Computed values

* Ga2Hf5C3 (R-3m): DFT (PBEsol) elastic constant C33 281.9 GPa, elastic constant C44 114.6 GPa, Poisson's ratio (Hill average) 0.200, longitudinal speed of sound in a polycrystal 5.246 km/s, transverse speed of sound in a polycrystal 3.211 km/s, elastic Debye temperature 426.0 K
* NaGeAs (R3m): vdW-DF elastic constant C33 41.18 GPa, elastic constant C44 10.58 GPa, Poisson's ratio (Hill average) 0.248, longitudinal speed of sound in a polycrystal 3.793 km/s, transverse speed of sound in a polycrystal 2.196 km/s, elastic Debye temperature 245.2 K
* ZrPd5As (P4/mmm): DFT (PBEsol) elastic constant C33 232.8 GPa, elastic constant C44 64.78 GPa, Poisson's ratio (Hill average) 0.356, longitudinal speed of sound in a polycrystal 4.928 km/s, transverse speed of sound in a polycrystal 2.329 km/s, elastic Debye temperature 309.7 K
* Ba3CuN2O (P4/mmm): DFT (PBEsol) elastic constant C33 153.2 GPa, elastic constant C44 22.02 GPa, Poisson's ratio (Hill average) 0.321, longitudinal speed of sound in a polycrystal 4.239 km/s, transverse speed of sound in a polycrystal 2.178 km/s, elastic Debye temperature 264.9 K
* AlMgBa4 (P4/mmm): HISS elastic constant C33 19.28 GPa, elastic constant C44 9.88 GPa, Poisson's ratio (Hill average) 0.188, longitudinal speed of sound in a polycrystal 2.827 km/s, transverse speed of sound in a polycrystal 1.752 km/s, elastic Debye temperature 157.9 K
* SnAg2BeS4 (I-42m): DFT (LDA) elastic constant C33 114.7 GPa, elastic constant C44 30.77 GPa, Poisson's ratio (Hill average) 0.362, longitudinal speed of sound in a polycrystal 4.708 km/s, transverse speed of sound in a polycrystal 2.190 km/s, elastic Debye temperature 271.1 K
* VNb3Si2C2 (P3m1): DFT (PBEsol) elastic constant C33 322.4 GPa, elastic constant C44 195.1 GPa, Poisson's ratio (Hill average) 0.280, longitudinal speed of sound in a polycrystal 7.517 km/s, transverse speed of sound in a polycrystal 4.157 km/s, elastic Debye temperature 586.2 K
* Sc3Ag2Zn (P4/mmm): DFT (PBEsol) elastic constant C33 116.8 GPa, elastic constant C44 56.18 GPa, Poisson's ratio (Hill average) 0.311, longitudinal speed of sound in a polycrystal 4.796 km/s, transverse speed of sound in a polycrystal 2.510 km/s, elastic Debye temperature 314.0 K